DFT results

Formula; Theory; Remark; Minimum Ge-Ge distance [Å]
Σ13 (510)[001] symmetric tilt grain boundary in diamond-cubic Ge; r²SCAN; may depend on the cell's size; 2.40